Simulation summary

crystal & system & theory & remark & intrinsic coercive field from the maximum slope of the switching path, forward [MV/cm] & intrinsic E_c from the steepest slope of the path (backward) [MV/cm] \\
\hline
wz-GaN:Ca,Ta with 8.33% Ca and 4.17% Ta as percentages of all cation sites & stress-free, one quasi-random Ga42Ca4Ta2N48 cell, uniform polarization reversal through the layered hexagonal structure & r2SCAN+rVV10 & this method missed its lab check; real films switch at far lower fields & 33.3 & 34.1 \\
Pca2_1 Hf₀.₅Zr₀.₅O₂:Sn with 6.25% Sn on the cation sublattice and 1.56% uncompensated O vacancies on the O sublattice & stress-free, one quasi-random Hf15Zr15Sn2O63 cell, uniform polarization reversal through the tetragonal structure & PBEsol & the same calculation in r2SCAN+rVV10 missed its lab check; real films switch at far lower fields & 12.5 & 8.7 \\
w-ZnO:Mg with Mg at 41.7% of cation sites & stress-free, one quasi-random Zn28Mg20O48 cell, uniform polarization reversal through the layered hexagonal structure & r2SCAN+rVV10 & this method missed its lab check; real films switch at far lower fields & 10.7 & 10.7 \\
polar orthorhombic (Pca21) Hf0.5Zr0.5O2 with Al on 6.25% of the cation sites and Ta on 6.25% of the cation sites & stress-free, one quasi-random Hf14Zr14Al2Ta2O64 cell, uniform polarization reversal with the polar and spacer layers swapping roles & PBEsol & the same calculation in r2SCAN+rVV10 missed its lab check; another path to the same state is lower; real films switch at far lower fields & 11.4 & 9.7 \\
polar orthorhombic (Pca21) ZrO2 with Ti on 6.25% of the cation sites & (001) film at +2% biaxial strain, one quasi-random Zr30Ti2O64 cell, uniform polarization reversal with oxygen crossing the cation planes, through Pbcm & LDA & the same calculation in r2SCAN+rVV10 missed its lab check; real films switch at far lower fields & 13.1 & 13.0 \\
polar orthorhombic (Pca21) HfO2 with Mg on 3.12% of the cation sites and compensating vacancies on 1.56% of the O sites & (001) film at -1% biaxial strain, one quasi-random Hf31MgO63 cell, uniform polarization reversal with oxygen crossing the cation planes, through Pbcm & r2SCAN+rVV10 & this method missed its lab check; real films switch at far lower fields & 17.6 & 17.5 \\
polar orthorhombic (Pca21) Hf0.5Zr0.5O2 with Gd on 6.25% of the cation sites and Ta on 6.25% of the cation sites & stress-free, one quasi-random Hf14Zr14Gd2Ta2O64 cell, uniform polarization reversal through the tetragonal structure & LDA & the same calculation in r2SCAN+rVV10 missed its lab check; probably an upper bound; real films switch at far lower fields & 11.8 & 12.9 \\
Hf₀.₅Zr₀.₅O₂ (Pca2₁) doped with Ti at 6.25% of the cation sublattice & (111) film at -2% biaxial strain, one quasi-random Hf15Zr15Ti2O64 cell, uniform polarization reversal with oxygen crossing the cation planes, through Pbcm & LDA & the same calculation in r2SCAN+rVV10 missed its lab check; real films switch at far lower fields & 15.4 & 15.0 \\
Pca2_1 ZrO₂:Si with 3.12% Si on the cation sublattice and 1.56% uncompensated O vacancies on the O sublattice & stress-free, one quasi-random Zr31SiO63 cell, uniform polarization reversal with the polar and spacer layers swapping roles & r2SCAN+rVV10 & this method missed its lab check; real films switch at far lower fields & 9.6 & 5.6 \\
HfO₂ (polar orthorhombic Pca2₁) doped with Ba on 3.12% of the cation sublattice and charge-balanced by vacancies on 1.56% of O sites & (001) film at -2% biaxial strain, one quasi-random Hf31BaO63 cell, uniform polarization reversal with oxygen crossing the cation planes, through Pbcm & r2SCAN+rVV10 & this method missed its lab check; real films switch at far lower fields & 21.8 & 20.2 \\
polar orthorhombic (Pca21) HfO2 & (101) film at +1% biaxial strain, uniform polarization reversal through the tetragonal structure & PBEsol & the same calculation in r2SCAN+rVV10 missed its lab check; real films switch at far lower fields & 17.5 & 17.3 \\
polar orthorhombic (Pca21) Hf0.5Zr0.5O2 with Ga on 6.25% of the cation sites and Ta on 6.25% of the cation sites & stress-free, one quasi-random Hf14Zr14Ga2Ta2O64 cell, uniform polarization reversal with the polar and spacer layers swapping roles & r2SCAN & the same calculation in r2SCAN+rVV10 missed its lab check; another path to the same state is lower; real films switch at far lower fields & 10.4 & 9.5 \\
wz-AlN:Ca,V with 8.33% Ca and 4.17% V as percentages of all cation sites & stress-free, one quasi-random Al42Ca4V2N48 cell, uniform polarization reversal through the layered hexagonal structure & r2SCAN+rVV10 & this method missed its lab check; real films switch at far lower fields & 25.9 & 25.6 \\
w-GaN:Lu with Lu at 25% of cation sites & stress-free, one quasi-random Ga36Lu12N48 cell, uniform polarization reversal through the layered hexagonal structure & LDA & the same calculation in r2SCAN+rVV10 missed its lab check; real films switch at far lower fields & 26.4 & 25.6 \\
w-GaN:Sc with Sc at 8.33% of cation sites & (0001) film at +2% biaxial strain, one quasi-random Ga44Sc4N48 cell, uniform polarization reversal through the layered hexagonal structure & LDA & the same calculation in r2SCAN+rVV10 missed its lab check; real films switch at far lower fields & 33.1 & 33.1 \\
polar orthorhombic (Pca21) Hf₀.₅Zr₀.₅O₂ with Sc on 6.25% of the cation sites and Ta on 6.25% of the cation sites & stress-free, one quasi-random Hf14Zr14Sc2Ta2O64 cell, uniform polarization reversal with the polar and spacer layers swapping roles & r2SCAN+rVV10 & this method missed its lab check; another path to the same state is lower; real films switch at far lower fields & 15.4 & 15.4 \\